harmonic transition-state theory on r2SCAN+rVV10//rev-vdW-DF2 gives the reaction Al(CH3CH(CH3)O)I2* → Al(CH3CH(CH3)O)I* + I* on Al-terminated Al3Ti(110) (remark: the same calculation in rev-vdW-DF2 missed its lab check on barriers) a log₁₀ of the forward rate constant k_f (s⁻¹) at 200 °C of 10.9, a log₁₀ of the forward rate constant k_f (s⁻¹) at 300 °C of 11.1, a log₁₀ of the forward rate constant k_f (s⁻¹) at 400 °C of 11.3, a log10 of the reverse rate coefficient in s⁻¹ per surface site at 300 °C, for unit coverages of the reacting species of 12.4 and a log10 of the reactive sticking coefficient at 300 °C of 0.0.

harmonic transition-state theory on r2SCAN+rVV10//rev-vdW-DF2 predicts that the formation of cyclo[CH2CHCHCHCHCH]* and H* from 1,3-cyclohexadiene adsorbed on Ni(111) (chd: 1,3-cyclohexadiene) (remark: the same calculation in rev-vdW-DF2 missed its lab check on barriers) has a log₁₀ of the forward rate constant k_f (s⁻¹) at 200 °C of 12.8, a log₁₀ of the forward rate constant k_f (s⁻¹) at 300 °C of 12.9, a log₁₀ of the forward rate constant k_f (s⁻¹) at 400 °C of 12.9, a log10 of the reverse rate coefficient in s⁻¹ per surface site at 300 °C, for unit coverages of the reacting species of 6.4 and a log10 of the reactive sticking coefficient at 300 °C of 0.0.

harmonic transition-state theory on r2SCAN+rVV10//rev-vdW-DF2 predicts that the reaction Al(N(CH3)2)F2* → Al(N(CH3)2)F* + F* on Al/Ni-terminated NiAl(110) (remark: the same calculation in rev-vdW-DF2 missed its lab check on barriers) has a log₁₀ of the forward rate constant k_f (s⁻¹) at 200 °C of 3.7, a log₁₀ of the forward rate constant k_f (s⁻¹) at 300 °C of 5.4, a log₁₀ of the forward rate constant k_f (s⁻¹) at 400 °C of 6.6, a log10 of the reverse rate coefficient in s⁻¹ per surface site at 300 °C, for unit coverages of the reacting species of 11.9 and a log10 of the reactive sticking coefficient at 300 °C of 0.0.

harmonic transition-state theory on RPBE//rev-vdW-DF2 gives the loss of one H atom from adsorbed CH2C(C)C(CH)CH2 to the Ru(10-15) surface, leaving CH2C(C)C(C)CH2* and H* a log₁₀ of the forward rate constant k_f (s⁻¹) at 200 °C of 9.8, a log₁₀ of the forward rate constant k_f (s⁻¹) at 300 °C of 10.5, a log₁₀ of the forward rate constant k_f (s⁻¹) at 400 °C of 10.9 and a log10 of the reverse rate coefficient in s⁻¹ per surface site at 300 °C, for unit coverages of the reacting species of 5.7.